Calculated properties

* clean Cu(111), reaction HfCl4 → HfCl3* + Cl* (dissociative adsorption), 0.88 nm² simulation cell: RPBE//r2SCAN+rVV10 (remark: not checked against measurements) adsorption energy before reaction (negative if bound) 0.86 eV, product energy referenced to the separated reactants 0.72 eV, energy of the product at the best site found, relative to the separated reactants 0.67 eV